Computed values

At the RPBE on r2SCAN geometries level, Sn solute in TaSi2 (P6_222) (chemical-potential range limited by precipitation of the pure elements or by vacancies forming spontaneously, without other compounds as competing phases) (remark: not checked against measurements) shows an equilibrium activation energy for diffusion by the interstitial mechanism, relative to its most stable site (Ta-rich limit) of 6.63 eV and an equilibrium activation energy for diffusion by the interstitial mechanism, relative to its most stable site (Si-rich limit) of 5.96 eV.

According to RPBE on r2SCAN geometries, Ge solute in WSi2 (I4/mmm) (chemical-potential range limited by precipitation of the pure elements or by vacancies forming spontaneously, without other compounds as competing phases) (remark: not checked against measurements; may not be converged with the cell's size; this route is in doubt) has an equilibrium activation energy for diffusion by the interstitial mechanism, relative to its most stable site (W-rich limit) of 8.42 eV and an equilibrium activation energy for diffusion by the interstitial mechanism, relative to its most stable site (Si-rich limit) of 7.97 eV.

At the r²SCAN level, dissolved Mn in VN (P-6m2) (rich limits set by the pure elements or spontaneous vacancies, ignoring other compounds) (remark: not checked against measurements; this route is in doubt) shows an equilibrium activation energy for diffusion by the interstitial mechanism, relative to its most stable site (V-rich limit) of 7.57 eV and an equilibrium activation energy for diffusion by the interstitial mechanism, relative to its most stable site (N-rich limit) of 10.28 eV.